Calculated properties

monoclinic Ge2SnTe4 (space group C2/m, No. 12), (110) facet, 15.5 Å thick layer | hybrid DFT (HSE06) | work function: 5.02 eV